Calculated properties

Q: What does rSCAN give for hexagonal ZrWSn2S4 (P-6m2, no. 187) (+0.75% biaxial strain in the (0001) plane)?
A: The DOS within ~0.2 eV of EF is 0.316 states/eV per atom.